Computed values

Q: What does r2SCAN give for CdSnAg2Cl6 (R3) (remark: without LO-TO splitting)?
A: The maximum zone-center phonon frequency (no LO-TO splitting) is 244 1/cm.

Q: What does MACE-MPA-0 (machine-learned potential) give for B5N2P2As (I-4m2) (remark: without LO-TO splitting)?
A: The maximum zone-center phonon frequency (no LO-TO splitting) is 760 1/cm.